Simulation summary

compound & case & method & remark & static dielectric constant in the c-plane, strain-clamped & static dielectric constant parallel to c at constant strain, ε$_∥$^S \\
\hline
wz-GaN:Ca,Hf with 25% Ca and 25% Hf as percentages of all cation sites & 0 GPa, Ga$_{24}$Ca$_{12}$Hf$_{12}$N$_{48}$ quasirandom supercell, single configuration & DFT-HSE06 & not checked against measurements & 10.74 & 13.39 \\
w-AlN:(Ti,C) with Ti substituting 8.33% of cations and C substituting 8.33% of anions & 0 GPa, Al$_{44}$Ti$_4$C$_4$N$_{44}$ quasirandom supercell, single configuration & DFT-PBEsol & - & 9.20 & 11.68 \\
wurtzite-type AlN with lanthanum substituted on 16.7% of the cation sites & (0001) film, biaxial strain ε = +2%, one quasi-random cation arrangement in an Al$_{40}$La$_8$N$_{48}$ cell & DFT-r2SCAN & not checked against measurements & 11.70 & 13.49 \\
wurtzite AlN with Zn on 4.17% of the cation sites and Hf on 4.17% of the cation sites & stress-free, one quasi-random Al44Zn2Hf2N48 cell & DFT-HSE06 & - & 8.07 & 9.85 \\
wz-GaN:Be,Si with 8.33% Be and 8.33% Si as percentages of all cation sites & 0 GPa, Ga$_{40}$Be$_4$Si$_4$N$_{48}$ quasirandom supercell, single configuration & DFT (LDA) & not checked against measurements & 9.84 & 11.06 \\
wurtzite-type Ga$_{0.75}$Sc$_{0.25}$N with indium substituted on 8.33% of the cation sites & 0 GPa, Ga$_{32}$Sc$_{12}$In$_4$N$_{48}$ quasirandom supercell, single configuration & DFT-r2SCAN & not checked against measurements & 10.65 & 12.78 \\
wurtzite-type AlN with gadolinium substituted on 16.7% of the cation sites & (0001) film, biaxial strain ε = -2%, one quasi-random cation arrangement in an Al$_{40}$Gd$_8$N$_{48}$ cell & DFT-PBEsol & not checked against measurements & 9.79 & 11.60 \\
wurtzite-type ZnO with magnesium substituted on 25% of the cation sites & 0 GPa, Zn$_{36}$Mg$_{12}$O$_{48}$ quasirandom supercell, single configuration & DFT-r2SCAN & not checked against measurements & 7.65 & 8.61 \\